Calculated properties

Pd6Sn2B(111) surface (space group Fm-3m), slab: large
functional: the study of adsorption in BEEF-vdW (on RPBE's structures)
BEEF-vdW ensemble uncertainty in the H adsorption energy: 0.14 eV
BEEF-vdW ensemble uncertainty in the S adsorption energy: 0.27 eV
BEEF-vdW ensemble standard deviation of E_ads(H) − E_ads(S): 0.16 eV

CaPtSi(210) surface (space group P2_13), slab: large
functional: the study of adsorption in BEEF-vdW (on RPBE's structures)
BEEF-vdW ensemble uncertainty in the H adsorption energy: 0.13 eV
BEEF-vdW uncertainty in the adsorption energy of CO: 0.24 eV
BEEF-vdW error estimate for the adsorption energy of H relative to that of CO: 0.31 eV

Ti3W2SbAs9(001) surface (space group C2/m), slab: large
functional: the study of adsorption in BEEF-vdW (on RPBE's structures)
BEEF-vdW ensemble uncertainty in the H adsorption energy: 0.13 eV
BEEF-vdW uncertainty in the adsorption energy of CO: 0.13 eV
BEEF-vdW error estimate for the adsorption energy of H relative to that of CO: 0.12 eV

B2 TiRu(110) surface (space group Pm-3m), slab: large
functional: the study of adsorption in BEEF-vdW (on RPBE's structures)
BEEF-vdW ensemble uncertainty in the H adsorption energy: 0.06 eV

Ba6Ag5 (space group Immm), (001) surface
functional: the study of adsorption in BEEF-vdW (on RPBE's structures)
BEEF-vdW ensemble uncertainty in the H adsorption energy: 0.14 eV
BEEF-vdW uncertainty in the adsorption energy of CO: 0.36 eV
BEEF-vdW error estimate for the adsorption energy of H relative to that of CO: 0.26 eV

pyrite-type OsO2(111) surface, slab: large
functional: the study of adsorption in BEEF-vdW (on RPBE's structures)
BEEF-vdW ensemble uncertainty in the H adsorption energy: 0.12 eV
BEEF-vdW ensemble uncertainty in the S adsorption energy: 0.13 eV
BEEF-vdW ensemble standard deviation of E_ads(H) − E_ads(S): 0.05 eV

Ti2CN (space group I41/amd), (100) surface
functional: the study of adsorption in BEEF-vdW (on RPBE's structures)
BEEF-vdW ensemble uncertainty in the H adsorption energy: 0.11 eV

TmYBi2(10-14) surface (space group R-3m), slab: large
functional: the study of adsorption in BEEF-vdW (on RPBE's structures)
BEEF-vdW ensemble uncertainty in the H adsorption energy: 0.14 eV
BEEF-vdW uncertainty in the adsorption energy of CO: 0.15 eV
BEEF-vdW error estimate for the adsorption energy of H relative to that of CO: 0.12 eV

TaNiGe (space group Pnma), (210) surface, slab: large
functional: the study of adsorption in BEEF-vdW (on RPBE's structures)
BEEF-vdW ensemble uncertainty in the H adsorption energy: 0.06 eV
BEEF-vdW ensemble uncertainty in the N adsorption energy: 0.24 eV
BEEF-vdW ensemble standard deviation of E_ads(H) − E_ads(N): 0.22 eV

TiV2C3(131) surface (space group C2/m)
functional: the study of adsorption in BEEF-vdW (on RPBE's structures)
BEEF-vdW ensemble uncertainty in the H adsorption energy: 0.10 eV

SrRh (space group Cmcm), (010) surface, slab: large
functional: the study of adsorption in BEEF-vdW (on RPBE's structures)
BEEF-vdW ensemble uncertainty in the H adsorption energy: 0.07 eV
BEEF-vdW uncertainty in the adsorption energy of CH3: 0.12 eV
BEEF-vdW error estimate for the adsorption energy of H relative to that of CH3: 0.08 eV

Cu56Au12Si9 (space group R-3), (0001) surface, slab: large
functional: the study of adsorption in BEEF-vdW (on RPBE's structures)
BEEF-vdW ensemble uncertainty in the H adsorption energy: 0.12 eV
BEEF-vdW ensemble uncertainty in the O adsorption energy: 0.20 eV
BEEF-vdW ensemble standard deviation of E_ads(H) − E_ads(O): 0.17 eV

Sc2ZrRu2Ag2(001) surface (space group I4/mmm), slab: large
functional: the study of adsorption in BEEF-vdW (on RPBE's structures)
BEEF-vdW ensemble uncertainty in the H adsorption energy: 0.11 eV
BEEF-vdW uncertainty in the adsorption energy of CO: 0.06 eV
BEEF-vdW error estimate for the adsorption energy of H relative to that of CO: 0.12 eV

TiNb2S6(0001) surface (space group P6_3/mcm), slab: large
functional: the study of adsorption in BEEF-vdW (on RPBE's structures)
BEEF-vdW ensemble uncertainty in the H adsorption energy: 0.27 eV

ordered PtSn0.75Ge0.25(10-10) surface (space group P6_3/mmc), slab: large
functional: the study of adsorption in BEEF-vdW (on RPBE's structures)
BEEF-vdW ensemble uncertainty in the H adsorption energy: 0.12 eV
BEEF-vdW uncertainty in the adsorption energy of CO: 0.19 eV
BEEF-vdW error estimate for the adsorption energy of H relative to that of CO: 0.11 eV

Ni12GaB5 (space group Immm), (111) surface
functional: the study of adsorption in BEEF-vdW (on RPBE's structures)
BEEF-vdW ensemble uncertainty in the H adsorption energy: 0.08 eV
BEEF-vdW uncertainty in the adsorption energy of CO: 0.18 eV
BEEF-vdW error estimate for the adsorption energy of H relative to that of CO: 0.12 eV

Ti5C4O2(0001) surface (space group R-3m), slab: large
functional: the study of adsorption in BEEF-vdW (on RPBE's structures)
BEEF-vdW ensemble uncertainty in the H adsorption energy: 0.17 eV

Pt6Al3Ge2Si(100) surface (space group P2_1), slab: large
functional: the study of adsorption in BEEF-vdW (on RPBE's structures)
BEEF-vdW ensemble uncertainty in the H adsorption energy: 0.07 eV
BEEF-vdW uncertainty in the adsorption energy of CO: 0.13 eV
BEEF-vdW error estimate for the adsorption energy of H relative to that of CO: 0.12 eV

Ni2SiP(010) surface (space group Pbca), slab: large
functional: the study of adsorption in BEEF-vdW (on RPBE's structures)
BEEF-vdW ensemble uncertainty in the H adsorption energy: 0.06 eV
BEEF-vdW ensemble uncertainty in the S adsorption energy: 0.11 eV
BEEF-vdW ensemble standard deviation of E_ads(H) − E_ads(S): 0.10 eV

Cu11Au7Si2(001) surface (space group Cm), slab: large
functional: the study of adsorption in BEEF-vdW (on RPBE's structures)
BEEF-vdW ensemble uncertainty in the H adsorption energy: 0.13 eV
BEEF-vdW ensemble uncertainty in the O adsorption energy: 0.28 eV
BEEF-vdW ensemble standard deviation of E_ads(H) − E_ads(O): 0.20 eV

Rh2GeAs(101) surface (space group Pmn2_1), slab: large
functional: the study of adsorption in BEEF-vdW (on RPBE's structures)
BEEF-vdW ensemble uncertainty in the H adsorption energy: 0.05 eV
BEEF-vdW ensemble uncertainty in the S adsorption energy: 0.13 eV
BEEF-vdW ensemble standard deviation of E_ads(H) − E_ads(S): 0.11 eV

MnP-type PtGe (space group Pnma), (011) surface, slab: large
functional: the study of adsorption in BEEF-vdW (on RPBE's structures)
BEEF-vdW ensemble uncertainty in the H adsorption energy: 0.06 eV
BEEF-vdW uncertainty in the adsorption energy of CO: 0.15 eV
BEEF-vdW error estimate for the adsorption energy of H relative to that of CO: 0.13 eV

Pt4SnSb3(10-10) surface (space group P6_3/mmc), slab: large
functional: the study of adsorption in BEEF-vdW (on RPBE's structures)
BEEF-vdW ensemble uncertainty in the H adsorption energy: 0.14 eV
BEEF-vdW uncertainty in the adsorption energy of CO: 0.15 eV
BEEF-vdW error estimate for the adsorption energy of H relative to that of CO: 0.09 eV

PdBi(11-22) surface (space group P6_3/mmc), slab: large
functional: the study of adsorption in BEEF-vdW (on RPBE's structures)
BEEF-vdW ensemble uncertainty in the H adsorption energy: 0.10 eV
BEEF-vdW uncertainty in the adsorption energy of CO: 0.13 eV
BEEF-vdW error estimate for the adsorption energy of H relative to that of CO: 0.10 eV

polydymite (Ni3S4), (100) facet, slab: large
functional: the study of adsorption in BEEF-vdW (on RPBE's structures)
BEEF-vdW ensemble uncertainty in the H adsorption energy: 0.08 eV

RuPdAl2(001) surface (space group Pmma)
functional: the study of adsorption in BEEF-vdW (on RPBE's structures)
BEEF-vdW ensemble uncertainty in the H adsorption energy: 0.07 eV
BEEF-vdW uncertainty in the adsorption energy of CO: 0.12 eV
BEEF-vdW error estimate for the adsorption energy of H relative to that of CO: 0.07 eV

Ti5C4N (space group I4/m), (310) surface, slab: large
functional: the study of adsorption in BEEF-vdW (on RPBE's structures)
BEEF-vdW ensemble uncertainty in the H adsorption energy: 0.11 eV

ScWC2(100) surface (space group Fd-3m)
functional: the study of adsorption in BEEF-vdW (on RPBE's structures)
BEEF-vdW ensemble uncertainty in the H adsorption energy: 0.12 eV

Ge34Sb5(001) surface (space group P-1)
functional: the study of adsorption in BEEF-vdW (on RPBE's structures)
BEEF-vdW ensemble uncertainty in the H adsorption energy: 0.13 eV
BEEF-vdW uncertainty in the adsorption energy of OH: 0.20 eV
BEEF-vdW error estimate for the adsorption energy of H relative to that of OH: 0.10 eV

MgPd2Sb(114) surface (space group I4/mmm), slab: large
functional: the study of adsorption in BEEF-vdW (on RPBE's structures)
BEEF-vdW ensemble uncertainty in the H adsorption energy: 0.08 eV
BEEF-vdW uncertainty in the adsorption energy of CO: 0.15 eV
BEEF-vdW error estimate for the adsorption energy of H relative to that of CO: 0.13 eV

Cu2Sb-type MnAlGe(111) surface (space group P4/nmm), slab: large
functional: the study of adsorption in BEEF-vdW (on RPBE's structures)
BEEF-vdW ensemble uncertainty in the H adsorption energy: 0.06 eV
BEEF-vdW ensemble uncertainty in the S adsorption energy: 0.14 eV
BEEF-vdW ensemble standard deviation of E_ads(H) − E_ads(S): 0.12 eV

Cu3AsTe4(102) surface (space group I-42m), slab: large
functional: the study of adsorption in BEEF-vdW (on RPBE's structures)
BEEF-vdW ensemble uncertainty in the H adsorption energy: 0.08 eV
BEEF-vdW uncertainty in the adsorption energy of CO: 0.14 eV
BEEF-vdW error estimate for the adsorption energy of H relative to that of CO: 0.15 eV